zinc-blende Si0.5Ge0.5, mercury-for-silicon substitution, an ordered alloy, charge -1, spin 1/2, about Cs symmetry, nucleus: Ge with 4 Si at 2.39 to 2.40 Å, 3.82 Å from the atom with the most spin
functional: HSE06
remark: sensitive to the k-mesh; the isotropic part lacks core polarization
isotropic hyperfine coupling A_iso of the ⁷³Ge nucleus: -7.19 MHz
anisotropic ⁷³Ge hyperfine coupling constant b (A∥ = a + 2b): -1.92 MHz

diamond-cubic Ge (space group Fd-3m), Sb on Ge's site next to a vacancy of Ge, at the measured lattice, charge -1, spin 1, about C3v symmetry, nucleus: Ge with 4 Ge at 2.45 to 2.48 Å, 4.26 Å from the atom with the most spin, mean of 6 alike
functional: r2SCAN on HSE06 geometries
remark: the ground state is unsure; probably depends on the cell's size; the isotropic part lacks core polarization
isotropic hyperfine coupling A_iso of the ⁷³Ge nucleus: -3.26 MHz
anisotropic ⁷³Ge hyperfine coupling constant b (A∥ = a + 2b): -1.08 MHz